First-principles data

## the aqueous cleavage of the Si-O bond of Si(OH)2-O in the ring Si(OH)2O(Si(OH)2O) (a cluster model of strained SiO2) by HF with H3O⁺, 3 further explicit waters, etchant at 1 mol/L, its parts already together, associative path
ωB97M-V/SMD//B3LYP-D4 results
remark: this method missed its lab check; the change with temperature is unreliable
ΔG‡(80 °C, largest rise from reactants or any earlier minimum): 41.1 kJ/mol
per-bond log10 TST rate (rate in s⁻¹) for 1 M preassociated etchant at T = 80 °C: 6.8

## aqueous cleavage of the Si-Cl bond of Si(OSiH3)3-Cl (a cluster model of SiO2 with leftover Cl) by acid hydrolysis with H3O⁺, explicit solvation by 3 further H2O, 1 mol dm⁻³ etchant, by an associative mechanism
ωB97M-V/SMD//B3LYP-D4 results
remark: this method missed its lab check; the change with temperature is unreliable; probably too high, as the hydronium must stay beside the bond
ΔG‡(80 °C, largest rise from reactants or any earlier minimum): 91.4 kJ/mol
log10 of the Eyring rate constant per bond (s⁻¹) at 80 °C and 1 M etchant: -0.7
ΔG‡(160 °C, largest rise from reactants or any earlier minimum): 109.7 kJ/mol
log10 of the Eyring rate constant per bond (s⁻¹) at 160 °C and 1 M etchant: -0.3

## the aqueous cleavage of the Ge-H bond of GeH(GeH3)2-H (a cluster model of germanium) by OH⁻ with N(CH3)4⁺, 3 further explicit waters, etchant at 1 mol/L, its parts already together, direct path with no adduct
ωB97M-V/SMD//B3LYP-D4 results
remark: this method missed its lab check; the change with temperature is unreliable; rough, as its top isn't a saddle; ωB97M-V's barriers for Ge and SiGe are far above those from measured etch rates
ΔG‡(80 °C, largest rise from reactants or any earlier minimum): 119.4 kJ/mol
per-bond log10 TST rate (rate in s⁻¹) for 1 M preassociated etchant at T = 80 °C: -4.8

## combined attack by HF(aq) and H<sub>3</sub>O⁺(aq) on the SiON model cluster SiF<sub>3</sub>-OSi(NH<sub>2</sub>)<sub>3</sub> with rupture of the Si–O bond, 3 additional explicit water molecules, 1 M preassociated etchant, associative pathway
ωB97M-V/SMD//B3LYP-D4 results
remark: this method missed its lab check; the change with temperature is unreliable
ΔG‡(80 °C, largest rise from reactants or any earlier minimum): 43.8 kJ/mol
per-bond log10 TST rate (rate in s⁻¹) for 1 M preassociated etchant at T = 80 °C: 6.4

## wet-etch step in which aqueous OH⁻ breaks the Hf-O bond of the HfO<sub>2</sub> cluster model Hf(OH)<sub>3</sub>-OHf(OH)<sub>3</sub>, 1 further explicit water, etchant at 1 mol/L, hydrolysis
ωB97M-V/SMD//B3LYP-D4 results
remark: this method missed its lab check; the change with temperature is unreliable; the metal has fewer neighbors than in many solids, so may react far more easily than its film; the metal may hold too few waters; with so few waters the separated reactants lie too high, so the etchant seems too reactive; ωB97M-V's barriers on metals are below measured ones; forms with a further bridge, which can be much lower, were left out
ΔG‡(80 °C, largest rise from reactants or any earlier minimum): 60.5 kJ/mol
log10 of the Eyring rate constant per bond (s⁻¹) at 80 °C and 1 M etchant: 3.9

## H<sub>3</sub>O⁺-mediated Si–N bond hydrolysis in Si(OH)<sub>3</sub>–NHCH<sub>3</sub> (SiCN cluster model) in aqueous solution, explicit solvation by 3 further H2O, 1 mol dm⁻³ etchant, by an associative mechanism
ωB97M-V/SMD//B3LYP-D4 results
remark: this method missed its lab check; the change with temperature is unreliable; ωB97M-V's Si-N barriers are far below those from measured etch rates
ΔG‡(80 °C, largest rise from reactants or any earlier minimum): 34.3 kJ/mol
log10 of the Eyring rate constant per bond (s⁻¹) at 80 °C and 1 M etchant: 7.8
ΔG‡(160 °C, largest rise from reactants or any earlier minimum): 41.3 kJ/mol
log10 of the Eyring rate constant per bond (s⁻¹) at 160 °C and 1 M etchant: 8.0

## aqueous cleavage of the Si-O bond of Si(OSi(OH)3)2(OH)-OSi(OH)3 (a cluster model of SiO2) by water, pure water, 3 explicit water molecules added, via the associative pathway
ωB97M-V/SMD//B3LYP-D4 results
remark: this method missed its lab check; the change with temperature is unreliable
ΔG‡(80 °C, largest rise from reactants or any earlier minimum): 91.6 kJ/mol
log10 k (Eyring, per bond, k in s⁻¹, 80 °C, pure water): -0.7
ΔG‡(160 °C, largest rise from reactants or any earlier minimum): 108.9 kJ/mol
log10 k (Eyring, per bond, k in s⁻¹, 160 °C, pure water): -0.2

## the aqueous cleavage of the Ge-Si bond of Ge(SiH3)2(OH)-SiH3 (a cluster model of SiGe) by HF2⁻, 3 further explicit waters, etchant at 1 mol/L, direct path with no adduct
ωB97M-V/SMD//B3LYP-D4 results
remark: this method missed its lab check; the change with temperature is unreliable; a structure keeps a stray imaginary mode; ωB97M-V's barriers for Ge and SiGe are far above those from measured etch rates
ΔG‡(80 °C, largest rise from reactants or any earlier minimum): 157.7 kJ/mol
log10 of the Eyring rate constant per bond (s⁻¹) at 80 °C and 1 M etchant: -10.5

## Si(OH)<sub>3</sub>-SiH<sub>3</sub> + HO<sub>2</sub>⁻ reaction in water (Si–Si bond oxidation, silicon cluster model), with 6 extra water molecules treated explicitly, 1 mol L⁻¹ etchant, oxidation via a multistep mechanism
ωB97M-V/SMD//B3LYP-D4 results
remark: this method missed its lab check; the change with temperature is unreliable
ΔG‡(80 °C, largest rise from reactants or any earlier minimum): 40.4 kJ/mol
log10 of the Eyring rate constant per bond (s⁻¹) at 80 °C and 1 M etchant: 6.9

## Si-O bond-breaking step in wet etching of low-k OSG (modeled by the Si(CH<sub>3</sub>)<sub>2</sub>(OH)-OSi(OH)<sub>3</sub> cluster) by HF plus H<sub>3</sub>O⁺ in water, explicit solvation by 3 extra waters, 1 molar etchant in preassociated form, direct channel, not via an adduct
ωB97M-V/SMD//B3LYP-D4 results
remark: this method missed its lab check; the change with temperature is unreliable; a lower path may exist
ΔG‡(80 °C, largest rise from reactants or any earlier minimum): 88.3 kJ/mol
per-bond log10 TST rate (rate in s⁻¹) for 1 M preassociated etchant at T = 80 °C: -0.2

## aqueous Si–N cleavage in a silicon nitride cluster model (ring Si(OH)<sub>2</sub>NH(SiH<sub>2</sub>NH), site Si(OH)<sub>2</sub>-NH, etchant H<sub>3</sub>PO<sub>4</sub>), explicit solvation by 3 further H2O, 1 mol dm⁻³ etchant, by an associative mechanism
ωB97M-V/SMD//B3LYP-D4 results
remark: this method missed its lab check; the change with temperature is unreliable; rough, as its top isn't a saddle; ωB97M-V's Si-N barriers are far below those from measured etch rates
ΔG‡(80 °C, largest rise from reactants or any earlier minimum): 22.7 kJ/mol
log10 of the Eyring rate constant per bond (s⁻¹) at 80 °C and 1 M etchant: 9.5
ΔG‡(160 °C, largest rise from reactants or any earlier minimum): 39.5 kJ/mol
log10 of the Eyring rate constant per bond (s⁻¹) at 160 °C and 1 M etchant: 8.2

## aqueous cleavage of the Si-H bond of Si(SiH3)(PH2)(OH)-H (a cluster model of silicon with phosphorus) by F⁻, explicit solvation by 3 further H2O, 1 mol dm⁻³ etchant, by an associative mechanism
ωB97M-V/SMD//B3LYP-D4 results
remark: this method missed its lab check; the change with temperature is unreliable; rough, as its top isn't a saddle
ΔG‡(80 °C, largest rise from reactants or any earlier minimum): 94.4 kJ/mol
log10 of the Eyring rate constant per bond (s⁻¹) at 80 °C and 1 M etchant: -1.1

## Si–O bond-breaking reaction in aqueous HF<sub>2</sub>⁻ etching of strained SiO<sub>2</sub>, modeled at SiF<sub>2</sub>-O in the ring cluster SiF<sub>2</sub>O(SiH<sub>2</sub>O), explicit solvation by 3 further H2O, 1 mol dm⁻³ etchant, by an associative mechanism
ωB97M-V/SMD//B3LYP-D4 results
remark: this method missed its lab check; the change with temperature is unreliable
ΔG‡(80 °C, largest rise from reactants or any earlier minimum): 37.6 kJ/mol
log10 of the Eyring rate constant per bond (s⁻¹) at 80 °C and 1 M etchant: 7.3

## aqueous oxidation of the Si-Si bond of SiH(OSiH3)(SiH3)-SiH3 (a cluster model of silicon's native oxide) by H2O2, with 3 extra water molecules treated explicitly, 1 mol L⁻¹ etchant, oxidation via a multistep mechanism
ωB97M-V/SMD//B3LYP-D4 results
remark: this method missed its lab check; the change with temperature is unreliable
ΔG‡(80 °C, largest rise from reactants or any earlier minimum): 105.6 kJ/mol
log10 of the Eyring rate constant per bond (s⁻¹) at 80 °C and 1 M etchant: -2.7

## hydrolysis of WO<sub>2</sub>(OH)–OWO<sub>2</sub>OH (a cluster mimicking WO<sub>3</sub>) at the W–O bond promoted by NH<sub>3</sub>(aq), 3 extra explicit H2O, [etchant] = 1 M, hydrolysis pathway
ωB97M-V/SMD//B3LYP-D4 results
remark: this method missed its lab check; the change with temperature is unreliable; the metal has fewer neighbors than in many solids, so may react far more easily than its film; the metal may hold too few waters; ωB97M-V's barriers on metals are below measured ones; forms with a further bridge, which can be much lower, were left out
ΔG‡(80 °C, largest rise from reactants or any earlier minimum): 56.1 kJ/mol
log10 of the Eyring rate constant per bond (s⁻¹) at 80 °C and 1 M etchant: 4.6

## aqueous Sc-O scission with the HF/H<sub>3</sub>O⁺ pair as the etchant (ScF<sub>2</sub>(H<sub>2</sub>O)-OSc(OH)<sub>2</sub>(H<sub>2</sub>O) cluster for Sc<sub>2</sub>O<sub>3</sub>), route starting with metal binding of the new group, in 1 M pre-associated etchant with 3 extra explicit solvent waters
ωB97M-V/SMD//B3LYP-D4 results
remark: this method missed its lab check; the change with temperature is unreliable; the metal has fewer neighbors than in many solids, so may react far more easily than its film; the metal may hold too few waters; ωB97M-V's barriers on metals are below measured ones; forms with a further bridge, which can be much lower, were left out
ΔG‡(80 °C, largest rise from reactants or any earlier minimum): 51.6 kJ/mol
per-bond log10 TST rate (rate in s⁻¹) for 1 M preassociated etchant at T = 80 °C: 5.2

## the aqueous cleavage of the Si-O bond of Si(OH)3-OSi(OH)3 (a cluster model of SiO2) by F⁻, 6 further explicit waters, etchant at 1 mol/L, associative path
ωB97M-V/SMD//B3LYP-D4 results
remark: this method missed its lab check; the change with temperature is unreliable
ΔG‡(80 °C, largest rise from reactants or any earlier minimum): 53.2 kJ/mol
log10 of the Eyring rate constant per bond (s⁻¹) at 80 °C and 1 M etchant: 5.0

## the aqueous cleavage of the In-O bond of In(OH)2(H2O)-OZn(OH)(H2O)2 (a cluster model of an oxide of In, Ga, Zn or Sn, such as IGZO or ITO) by water, 3 further explicit waters, in pure water, hydrolysis
ωB97M-V/SMD//B3LYP-D4 results
remark: this method missed its lab check; the change with temperature is unreliable; the metal has fewer neighbors than in many solids, so may react far more easily than its film; the metal may hold too few waters; ωB97M-V's barriers on metals are below measured ones; forms with a further bridge, which can be much lower, were left out
ΔG‡(80 °C, largest rise from reactants or any earlier minimum): 41.7 kJ/mol
log10 k (Eyring, per bond, k in s⁻¹, 80 °C, pure water): 6.7
ΔG‡(160 °C, largest rise from reactants or any earlier minimum): 55.1 kJ/mol
log10 k (Eyring, per bond, k in s⁻¹, 160 °C, pure water): 6.3

## the aqueous cleavage of the Si-O bond of Si(OH)2F-OSi(OH)3 (a cluster model of SiO2) by H2SO4, 3 further explicit waters, etchant at 1 mol/L, its parts already together, associative path
ωB97M-V/SMD//B3LYP-D4 results
remark: this method missed its lab check; the change with temperature is unreliable
ΔG‡(80 °C, largest rise from reactants or any earlier minimum): 84.5 kJ/mol
per-bond log10 TST rate (rate in s⁻¹) for 1 M preassociated etchant at T = 80 °C: 0.4
ΔG‡(160 °C, largest rise from reactants or any earlier minimum): 103.8 kJ/mol
per-bond log10 TST rate (rate in s⁻¹) for 1 M preassociated etchant at T = 160 °C: 0.4

## aqueous cleavage of the Si-O bond of Si(OH)2-O in the ring Si(OH)2O(SiH2O) (a cluster model of strained SiO2) by water, pure water, 3 explicit water molecules added, via the associative pathway
ωB97M-V/SMD//B3LYP-D4 results
remark: this method missed its lab check; the change with temperature is unreliable
ΔG‡(80 °C, largest rise from reactants or any earlier minimum): 41.5 kJ/mol
log10 k (Eyring, per bond, k in s⁻¹, 80 °C, pure water): 6.7
ΔG‡(160 °C, largest rise from reactants or any earlier minimum): 56.5 kJ/mol
log10 k (Eyring, per bond, k in s⁻¹, 160 °C, pure water): 6.1

## Si–O scission by 2 HF(aq) in the Si(OSiH<sub>3</sub>)<sub>2</sub>(OH)-OSiH<sub>3</sub> cluster representing SiO<sub>2</sub>, 3 additional explicit water molecules, 1 M preassociated etchant, associative pathway
ωB97M-V/SMD//B3LYP-D4 results
remark: this method missed its lab check; the change with temperature is unreliable
ΔG‡(80 °C, largest rise from reactants or any earlier minimum): 75.4 kJ/mol
per-bond log10 TST rate (rate in s⁻¹) for 1 M preassociated etchant at T = 80 °C: 1.7

## the aqueous cleavage of the Si-C bond of Si(OH)3-CH2NH2 (a cluster model of a low-k film, as made or after a plasma) by OH⁻, 3 further explicit waters, etchant at 1 mol/L, associative path
ωB97M-V/SMD//B3LYP-D4 results
remark: this method missed its lab check; the change with temperature is unreliable
ΔG‡(80 °C, largest rise from reactants or any earlier minimum): 101.1 kJ/mol
log10 of the Eyring rate constant per bond (s⁻¹) at 80 °C and 1 M etchant: -2.1

## wet-etch step in which aqueous H<sub>2</sub>F<sub>3</sub>⁻ breaks the Si-O bond of the SiO<sub>2</sub> cluster model Si(OH)<sub>2</sub>F-OSi(OH)<sub>3</sub>, explicit solvation by 3 further H2O, 1 mol dm⁻³ etchant, by an associative mechanism
ωB97M-V/SMD//B3LYP-D4 results
remark: this method missed its lab check; the change with temperature is unreliable
ΔG‡(80 °C, largest rise from reactants or any earlier minimum): 32.9 kJ/mol
log10 of the Eyring rate constant per bond (s⁻¹) at 80 °C and 1 M etchant: 8.0

## the aqueous cleavage of the Ge-Ge bond of GeH(GeH3)(OH)-GeH3 (a cluster model of germanium) by F⁻, 3 further explicit waters, etchant at 1 mol/L, direct path with no adduct
ωB97M-V/SMD//B3LYP-D4 results
remark: this method missed its lab check; the change with temperature is unreliable; ωB97M-V's barriers for Ge and SiGe are far above those from measured etch rates
ΔG‡(80 °C, largest rise from reactants or any earlier minimum): 136.1 kJ/mol
log10 of the Eyring rate constant per bond (s⁻¹) at 80 °C and 1 M etchant: -7.3

## the aqueous cleavage of the Si-C bond of SiF3-CH3 (a cluster model of a low-k organosilicate) by OH⁻, 3 further explicit waters, etchant at 1 mol/L, associative path
ωB97M-V/SMD//B3LYP-D4 results
remark: this method missed its lab check; the change with temperature is unreliable
ΔG‡(80 °C, largest rise from reactants or any earlier minimum): 141.4 kJ/mol
log10 of the Eyring rate constant per bond (s⁻¹) at 80 °C and 1 M etchant: -8.1

## aqueous-phase reaction of F⁻ with the zirconium silicate model cluster Si(OH)<sub>3</sub>–OZr(OH)<sub>3</sub> that breaks the Si–O bond, explicit solvation by 3 further H2O, 1 mol dm⁻³ etchant, by an associative mechanism
ωB97M-V/SMD//B3LYP-D4 results
remark: this method missed its lab check; the change with temperature is unreliable; the metal has fewer neighbors than in many solids, so may react far more easily than its film; the metal may hold too few waters; forms with a further bridge, which can be much lower, were left out
ΔG‡(80 °C, largest rise from reactants or any earlier minimum): 69.4 kJ/mol
log10 of the Eyring rate constant per bond (s⁻¹) at 80 °C and 1 M etchant: 2.6

## the aqueous cleavage of the Si-N bond of Si(NH2)3-NHSiH3 (a cluster model of silicon nitride) by F⁻ with NH4⁺, 3 further explicit waters, etchant at 1 mol/L, its parts already together, associative path
ωB97M-V/SMD//B3LYP-D4 results
remark: this method missed its lab check; the change with temperature is unreliable; probably overstates the barrier, as another protonated group would leave first; ωB97M-V's Si-N barriers are far below those from measured etch rates
overall free-energy barrier ΔG‡ (80 °C, largest climb from the reactants or any earlier minimum, even an off-pathway one): 68.5 kJ/mol
per-bond log10 TST rate (rate in s⁻¹) for 1 M preassociated etchant at T = 80 °C: 2.7

## the aqueous cleavage of the Y-O bond of Y(OH)2(H2O)-OY(OH)2(H2O) (a cluster model of Y2O3) by HF2⁻, 3 further explicit waters, etchant at 1 mol/L, a path on which the metal first binds the new group
ωB97M-V/SMD//B3LYP-D4 results
remark: this method missed its lab check; the change with temperature is unreliable; the metal has fewer neighbors than in many solids, so may react far more easily than its film; the metal may hold too few waters; ωB97M-V's barriers on metals are below measured ones; forms with a further bridge, which can be much lower, were left out
ΔG‡(80 °C, largest rise from reactants or any earlier minimum): 45.3 kJ/mol
log10 of the Eyring rate constant per bond (s⁻¹) at 80 °C and 1 M etchant: 6.2

## the aqueous cleavage of the Si-O bond of Si(OH)2F-OSiH3 (a cluster model of SiO2) by HF with HCl, 3 further explicit waters, etchant at 1 mol/L, its parts already together, associative path
ωB97M-V/SMD//B3LYP-D4 results
remark: this method missed its lab check; the change with temperature is unreliable
ΔG‡(80 °C, largest rise from reactants or any earlier minimum): 55.5 kJ/mol
per-bond log10 TST rate (rate in s⁻¹) for 1 M preassociated etchant at T = 80 °C: 4.7

## splitting of Si(CH<sub>3</sub>)<sub>2</sub>(OH)–OSi(OH)<sub>3</sub> (a cluster mimicking low-k organosilica) at the Si–O bond by HF<sub>2</sub>⁻ under aqueous conditions, 3 extra explicit H2O, [etchant] = 1 M, direct route, no adduct
ωB97M-V/SMD//B3LYP-D4 results
remark: this method missed its lab check; the change with temperature is unreliable; a lower path may exist
ΔG‡(80 °C, largest rise from reactants or any earlier minimum): 88.7 kJ/mol
log10 of the Eyring rate constant per bond (s⁻¹) at 80 °C and 1 M etchant: -0.3

## Si–N bond cleavage by OH⁻ at Si(NH<sub>2</sub>)<sub>2</sub>-NH in the Si(NH<sub>2</sub>)<sub>2</sub>NH(SiH<sub>2</sub>NH) ring (silicon nitride cluster model) in aqueous solution, explicit solvation by 3 further H2O, 1 mol dm⁻³ etchant, by an associative mechanism
ωB97M-V/SMD//B3LYP-D4 results
remark: this method missed its lab check; the change with temperature is unreliable; ωB97M-V's Si-N barriers are far below those from measured etch rates
ΔG‡(80 °C, largest rise from reactants or any earlier minimum): 66.3 kJ/mol
log10 of the Eyring rate constant per bond (s⁻¹) at 80 °C and 1 M etchant: 3.1

## aqueous cleavage of the Si-N bond of Si(NH2)2-NH in the ring Si(NH2)2NH(SiH2NH)2 (a cluster model of silicon nitride) by HF with H3O⁺, 3 additional explicit water molecules, 1 M preassociated etchant, associative pathway
ωB97M-V/SMD//B3LYP-D4 results
remark: this method missed its lab check; the change with temperature is unreliable; probably overstates the barrier, as another protonated group would leave first; another path, with a much lower barrier, may be taken instead; ωB97M-V's Si-N barriers are far below those from measured etch rates
ΔG‡(80 °C, largest rise from reactants or any earlier minimum): 27.0 kJ/mol
per-bond log10 TST rate (rate in s⁻¹) for 1 M preassociated etchant at T = 80 °C: 8.9